Ti2Cu2P3 (R-3m) was studied in r2SCAN, where its net magnetic moment μ equals 0.00 μB per atom.
Within r2SCAN+rVV10, GaCH3Te (P3m1) is found to have a net magnetic moment μ of 0.00 μB per atom.
In1 Ti1 W2 (P4/nmm) was studied in r2SCAN, where its net magnetic moment μ equals 0.00 μB per atom.
Within r2SCAN, V2Al5Ge (P4/mmm) is found to have a net magnetic moment μ of 0.00 μB per atom.
In5 N8 Zn7 (P3m1) was studied in r2SCAN, where its net magnetic moment μ equals 0.00 μB per atom.
Al2 As3 In1 (Pmn2_1) was studied in r2SCAN+rVV10, where its net magnetic moment μ equals 0.00 μB per atom.
Within r2SCAN, TiTlPb (Fddd) (remark: the magnetic order is undecided) is found to have a net magnetic moment μ of 0.00 μB per atom.
Within r2SCAN+rVV10, Cd1 Cs1 Ga3 Sn4 Te4 (P-3m1) is found to have a net magnetic moment μ of 0.00 μB per atom.
La4 O4 Te1 (I4/mmm) was studied in r2SCAN+D4, where its net magnetic moment μ equals 0.00 μB per atom.
Within r2SCAN, C5 Hf2 Nb4 Ti1 (P-1) is found to have a net magnetic moment μ of 0.00 μB per atom.
Hf2 O6 Zr1 (Pbcn) was studied in HSE06, where its net magnetic moment μ equals 0.00 μB per atom.
Y2Pt4GaPb (P-3m1) was studied in PBEsol, where its net magnetic moment μ equals 0.00 μB per atom.
Within r2SCAN+rVV10, BiNb2S4 (R-3m) is found to have a net magnetic moment μ of 0.00 μB per atom.
Within r2SCAN+rVV10, NaBa2La4Zn14Al6 (I4/mmm) is found to have a net magnetic moment μ of 0.00 μB per atom.
Within HSE06, alpha-Ga4GeO8 (C2/m) is found to have a net magnetic moment μ of 0.00 μB per atom.
Cu1 K2 Li1 Te2 (P-4m2) was studied in HSE06+D3, where its net magnetic moment μ equals 0.00 μB per atom.
NiCu2ZnSb2 (I212121) was studied in r2SCAN+rVV10, where its net magnetic moment μ equals 0.00 μB per atom.
N8 Si6 Sr1 (Imm2) was studied in r2SCAN, where its net magnetic moment μ equals 0.00 μB per atom.
Within r2SCAN, Co3 Pd4 Rh2 (Cm) is found to have a net magnetic moment μ of 1.12 μB per atom.
Within PBEsol, V2TcSi (F-43m) is found to have a net magnetic moment μ of 0.00 μB per atom.
Within r2SCAN, SrSnN2 (I-42d) is found to have a net magnetic moment μ of 0.00 μB per atom.
Within PBEsol, K2 Ni3 O7 (P-1) is found to have a net magnetic moment μ of 0.00 μB per atom.
B1 K1 Ni1 O3 (P2_13) was studied in r2SCAN+U, where its net magnetic moment μ equals 0.00 μB per atom.
Bi3 Pd1 (C2/c) was studied in r2SCAN, where its net magnetic moment μ equals 0.00 μB per atom.
As8 Ni9 (Fm-3m) was studied in PBEsol, where its net magnetic moment μ equals 0.00 μB per atom.
Within r2SCAN, hafnium molybdate (P6_3/m) is found to have a net magnetic moment μ of 0.00 μB per atom.
Within r2SCAN+rVV10, Ag3 Cs9 I6 Sb2 (R-3m) is found to have a net magnetic moment μ of 0.00 μB per atom.
Be17 Ta2 (R-3m) was studied in r2SCAN, where its net magnetic moment μ equals 0.00 μB per atom.
Within r2SCAN, BTe (C2/m) is found to have a net magnetic moment μ of 0.00 μB per atom.
Within r2SCAN, C2 In1 Zr4 (P6_3/mmc) is found to have a net magnetic moment μ of 0.00 μB per atom.
Within r2SCAN+rVV10, BaLa2ZnSe4S (I4/mcm) is found to have a net magnetic moment μ of 0.00 μB per atom.
Within r2SCAN+rVV10, Ag3 As1 Cs6 S8 Ta2 Te4 (Fddd) is found to have a net magnetic moment μ of 0.00 μB per atom.